Simulation summary

Compound, Symmetry, System, Method, Remark, Result
YCuSi3, "P2/m, No. 10", "(100)-oriented surface, 7.9 Å film", r2SCAN meta-GGA, -, avg. NN distance rNN 2.433 Å; separation of the film's two opposite outermost atomic planes 7.423 Å; shortest interatomic distance 2.294 Å
LuHCl, "R-3m, No. 166", "nanosheet, 1 layer", optPBE-vdW, -, cleaving energy 0.28 J/m^2
CsInVCl6, "P312, No. 149", "point defect v_Cl^{0}, 27-atom cell, from the pure elements", WC, not the ground state, defect formation enthalpy ΔHf 2.69 eV
ScAuSn, P63mc, "(10-10) surface, 15.7 Å film", GGA-PBEsol, -, vacuum work function 4.68 eV
NiAs-type aluminum arsenide, -, "point defect Cd_Al, 1 in 24", r2SCAN-L, doubtful: it includes the strain energy of another functional's geometry, substitution energy 1.09 eV
W4B3, "C2/m, No. 12", -, HSE06 hybrid DFT, -, theoretical Eg 0.00 eV
BaRu2Ge2, "Fddd, No. 70", "point defect Ru_Ge^{0}, 30-atom cell", GGA-PBEsol, -, DOS near EF (about ±0.4 eV) 0.480 states/eV per atom
CaNbRh2, -, "(110)-oriented film, about 9 Å thick (on the ordered crystal's own axes), with Li for the outermost Ca", rev-vdW-DF2, -, DOS near EF (about ±0.2 eV) 1.000 states/eV per atom
diyttrium carbide electride, "R-3m, No. 166", "(11-20)-oriented surface, 7.1 Å film", PET-OMAD-S (machine-learned potential), -, surface energy γ 1.08 J/m^2
Zr8Sn, "I4/mmm, No. 139", -, GGA-PBEsol, -, DOS near EF (about ±0.2 eV) 0.986 states/eV per atom; Hill shear modulus 38.61 GPa; Young's modulus (Voigt–Reuss–Hill average) 103.0 GPa; C11 151.8 GPa; C12 76.97 GPa; C13 87.77 GPa
Sc3In5, "Cmmm, No. 65", "point defect V_In^{0} (site 3 of 3), 32-atom cell", r2SCAN meta-GGA, -, average outward displacement of the defect's nearest neighbors -0.063 Å; largest host-atom relaxation distance 0.192 Å
Nb3Ge2, "P4/mbm, No. 127", "(100)-oriented surface, 3.4 Å film", GGA-PBEsol, -, surface energy γ 2.49 J/m^2